{"formula": "wurtzite aluminum nitride", "sg": "No. 186", "case": "C substitutional on Al (CAl), charge 0, spin 1/2, about Cs symmetry, nucleus: Al with 4 N at 1.87 to 1.94 Å, 2.62 Å from the atom with the most spin, mean of 2 alike", "xc": "DFT-HSE06", "remark": "the isotropic part lacks core polarization", "principal ²⁷Al hyperfine coupling of smallest magnitude [MHz]": 35.8, "aluminum-27 A-tensor principal value ranked second by magnitude [MHz]": 36.7, "largest-magnitude principal value of the ²⁷Al hyperfine tensor [MHz]": 43.1}
{"formula": "α-alumina", "sg": "No. 167", "case": "C substitutional on Al (CAl), charge +3, spin 1, about C1 symmetry, nucleus: Al with 6 O at 1.83 to 1.99 Å, 1.88 Å from the atom with the most spin", "xc": "DFT-HSE06", "remark": "the isotropic part lacks core polarization", "principal ²⁷Al hyperfine coupling of smallest magnitude [MHz]": -11.5, "aluminum-27 A-tensor principal value ranked second by magnitude [MHz]": -13.2, "largest-magnitude principal value of the ²⁷Al hyperfine tensor [MHz]": -13.5}